LiSr2Ge3 (#58), neutral strontium monovacancy (V_Sr) (11-fold site), 48-atom cell, from the pure elements by r2SCAN meta-GGA (remark: doubtful: it includes the strain energy of another functional's geometry) => defect formation energy 2.80 eV
CoRu (Cmcm), (001) surface, 11.7 Å film by r²SCAN+rVV10 (remark: doubtful) => work function 5.13 eV
Hf3SnSe2S6, neutral selenium antisite on the sulfur site (Se_S) (next to 2 Hf and 1 Sn) in a sheet, 36-atom cell by RPBE => electron affinity 6.18 eV
CdZnS2 (#115), indium dopant on a cadmium site (In_Cd), under -1.5% of biaxial strain in the (001) plane, 1 in 8 by DFT (PBE) => lattice constant a 3.939 Å, lattice constant c 5.911 Å, mean distance from the doped site to its 4 nearest neighbours 2.570 Å, change in volume per atom 0.973 %
MoSeTe (#186), two-dimensional structure, 3 layers by PBE+D3(BJ) => theoretical band gap 0.18 eV
ScGaAl2N4 (Pm), neutral N vacancy (next to 1 Al, 2 Ga and 1 Sc), 32-atom cell, from the pure elements by DFT (PBEsol) => defect formation energy 3.45 eV
(110)-oriented NiCu3 surface (#47), 4.2 Å film by DFT (PBE) (remark: doubtful) => density of states within about 0.2 eV of the Fermi level 0.721 states/eV per atom
Mg2CdO3 (P-3m1), (10-10) surface, 10.6 Å film by r2SCAN meta-GGA => work function 3.67 eV
Ge (Cmcm), (001) surface, 13.2 Å film, hydrogen-capped by DFT (PBEsol) => distance between the film's outermost nuclei other than H 10.70 Å, shortest distance between two atoms other than H 2.443 Å
MgAl4 (#166) by DFT (PBE) => density of states within about 0.2 eV of the Fermi level 0.426 states/eV per atom
Hf3GeSe6S2, two-dimensional structure by PET-OMAD-S (machine-learned potential) (remark: doubtful: the cell and its end members may not have kept one structure) => energy of mixing from Ge2Se3S and Hf2Se3S as such sheets 24.50 meV/atom
In3ScAl2N6 (#157), mercury dopant on an indium site (Hg_In), 1 in 9 by MACE-MPA-0 (machine-learned potential) => substitution energy 2.63 eV